Within PET-OMat-S (machine-learned potential), a neutral In vacancy in Zr2AgIn [I4/mmm] (32-atom cell, from the pure elements) is found to have an E_form of 2.44 eV.
Within r²SCAN+rVV10, a neutral Rh-on-Co antisite in RhCo3Sb12 [R-3] (32-atom cell, from the pure elements) (remark: doubtful: it includes the strain energy of another functional's geometry) is found to have an E_form of -1.09 eV.
A neutral Se-on-S antisite (site 2 of 2) in Mo4S2Se5Te [Pm] (24-atom cell, from the pure elements) was studied in DFT-LDA, where its E_form equals 0.60 eV.
A neutral Sn-on-Hf antisite (site 2 of 2) in Hf2ZrSnSe8 [P2/m] (24-atom cell, from the pure elements) was studied in MACE-MPA-0 (machine-learned potential) (remark: doubtful: it includes the strain energy of another functional's geometry), where its E_form equals 3.32 eV.
A neutral Cd vacancy defect in Hg3Cd2Te5 [No. 8] (30-atom cell, chemical potentials of the pure elements) was studied in rev-vdW-DF2 (remark: doubtful), where its E_form equals 2.01 eV.
A neutral N vacancy defect (site 4 of 4) in Nb4TaCN4 [No. 107] (50-atom cell, chemical potentials of the pure elements) was studied in r²SCAN+SOC (remark: doubtful: it includes the strain energy of another functional's geometry), where its E_form equals 0.91 eV.
A neutral Al vacancy defect (next to 5 Al, 4 Cu and 2 Ir) in Al5Cu3Ir2 [No. 12] (30-atom cell, chemical potentials of the pure elements) was studied in GGA-PBEsol, where its E_form equals 2.67 eV.
Within r²SCAN+rVV10, neutral Mo on the Al site in MoAl2Sr3O9 [No. 164] (45-atom cell, chemical potentials of the pure elements) (remark: doubtful: it includes the strain energy of another functional's geometry) is found to have an E_form of 3.03 eV.
Neutral Ni on the Ge site (site 1 of 5) in NiPt4Ti5Ge5 [No. 8] (45-atom cell, chemical potentials of the pure elements) was studied in GGA-PBEsol, where its E_form equals 3.25 eV.
Within r2SCAN meta-GGA, a neutral Cs vacancy defect in RhKCs2F6 [No. 225] (40-atom cell, chemical potentials of the pure elements) is found to have an E_form of 4.62 eV.
Neutral Mg on the Ga site in Ga2PdY3Mg3 [No. 157] (27-atom cell, chemical potentials of the pure elements) was studied in OFR2 (remark: doubtful: it includes the strain energy of another functional's geometry), where its E_form equals 1.81 eV.
Within PET-MAD-S 1.6 (machine-learned potential), neutral In on the Al site (site 1 of 2) in Al2In3Sb5 [No. 8] (30-atom cell, chemical potentials of the pure elements) is found to have an E_form of -0.03 eV.
Within r2SCAN meta-GGA, a neutral Pt vacancy defect in PtMn2Cr [No. 123] (32-atom cell, chemical potentials of the pure elements) (remark: doubtful: the cell may not be fully relaxed) is found to have an E_form of 3.09 eV.
A neutral Sn vacancy defect in SnZnCu2S4 [No. 112] (32-atom cell, chemical potentials of the pure elements) was studied in r2SCAN meta-GGA, where its E_form equals 3.37 eV.
A neutral Zn vacancy defect (site 1 of 2) in Zn2AgMg [No. 119] (32-atom cell, chemical potentials of the pure elements) was studied in PET-MAD-S 1.6 (machine-learned potential), where its E_form equals 0.69 eV.
A neutral vanadium vacancy defect (site 2 of 4) in V8NbHf3 [No. 8] (36-atom cell, chemical potentials of the pure elements) was studied in r2SCAN meta-GGA, where its E_form equals 1.84 eV.
Neutral Ni on the Ir site in NiIrScY [No. 216] (32-atom cell, chemical potentials of the pure elements) was studied in GGA-PBEsol, where its E_form equals 1.03 eV.
A neutral N interstitial in Ba2AuIn3Al4 [P-4m2] (30-atom cell, from the pure elements) was studied in GAM (remark: doubtful: it includes the strain energy of another functional's geometry), where its E_form equals 0.69 eV.
Within MACE-MPA-0 (machine-learned potential), a neutral P vacancy defect in GaIn2P2As [No. 164] (24-atom cell, chemical potentials of the pure elements) is found to have an E_form of 0.03 eV.
Within HSE06 hybrid DFT, a neutral Te vacancy defect in MoSeTe [No. 186] (24-atom cell, chemical potentials of the pure elements) (remark: doubtful: it includes the strain energy of another functional's geometry) is found to have an E_form of 2.71 eV.
A neutral Ni vacancy defect in Al5NiPdCa [No. 44] (32-atom cell, chemical potentials of the pure elements) was studied in HSE06 hybrid DFT (remark: doubtful: it includes the strain energy of another functional's geometry), where its E_form equals 2.01 eV.
Within r²SCAN+SOC, a neutral Pt-on-Si antisite (site 2 of 3) in Ca2RuPt3Si4 [P-4m2] (30-atom cell, from the pure elements) (remark: doubtful: it includes the strain energy of another functional's geometry) is found to have an E_form of 0.85 eV.
Within r²SCAN+rVV10, a neutral Sn vacancy defect (site 1 of 2) in Sn3ZnMgO8 [No. 8] (26-atom cell, chemical potentials of the pure elements) (remark: doubtful: it includes the strain energy of another functional's geometry) is found to have an E_form of 10.80 eV.
Neutral I on the Te site in tetragonal Rb2TeI6 (36-atom cell, chemical potentials of the pure elements) was studied in r²SCAN+D4 (remark: doubtful: it includes the strain energy of another functional's geometry), where its E_form equals 1.92 eV.